{"compound": "C7H9NO2S", "space_group": "P1", "system": "biaxial ε∥ = +1.5%, (100) plane", "method": "rVV10", "remark": "doubtful: the cell isn't fully relaxed", "electron effective mass [m0]": 2.41}